Mg2CdFeO4 (P4/mmm, no. 123); SevenNet-l3i5 (machine-learned potential); lowest ω_opt(Γ) (< 0 if imaginary): -294.4 cm⁻¹
Ag2PdSn (Pm, no. 6); SevenNet-l3i5 (machine-learned potential); lowest ω_opt(Γ) (< 0 if imaginary): 44.65 cm⁻¹